a Si dangling bond (backed by three N) with added SH near the interface of Si3N4 on the polar faces of GaN (1.0 Å into the amorphous Si3N4 from interface 2, the N face, (000-1), of GaN against Si3N4) was studied in r2SCAN (remark: one site in one model; one charge is only metastable; the glass itself may hold the carrier; a lower structure may be missing; the passivant also bonds to other atoms; the passivant doesn't stay bonded at the defect; the defect moves or rebonds away from this site; a nearby site is lower; a lower state of another sort isn't counted; the same calculation in HSE06 missed its lab check), where its transition level above valence band of GaN (+2/+1) equals 2.86 eV.
Within HISS, a Ga vacancy near the interface of SiO2 on GaN(1-100) (4.3 Å into the GaN from interface 2, at a site bonded to 4 N) (remark: one site in one model; a metastable level in HSE06; the defect moves or rebonds away from this site; not converged with the cell's size; the same calculation in HSE06 missed its lab check) is found to have a transition level above valence band of GaN (+3/+2) of 1.57 eV and a transition level above valence band of GaN (+2/+1) of 1.32 eV.
Within r2SCAN, (V_N + F) near the interface of GaN(0001) with overlying Al$_{2}$SiO$_{5}$ (at a depth of 0.8 Å in GaN, measured from interface 2 between its N face (000-1) and Al$_{2}$SiO$_{5}$) (remark: one site in one model; a metastable level in HSE06; includes a wider rearrangement of the stack; its depth differs with its charge; the same calculation in HSE06 missed its lab check) is found to have a transition level above valence band of GaN (+1/0) of 1.09 eV.